Computed values

Ca2Ni6SiB (space group R-3m) / r2SCAN meta-GGA / atomic volume 14.0 Å³ per atom
Sr4BiSbN (space group Cmcm) / r²SCAN+rVV10 / atomic volume 31.4 Å³ per atom
ZnMnAsO6 (space group P-31c) / r²SCAN+U / atomic volume 9.9 Å³ per atom
Hf2Ir5GaB2 (space group P4/mbm) / r2SCAN meta-GGA / atomic volume 13.6 Å³ per atom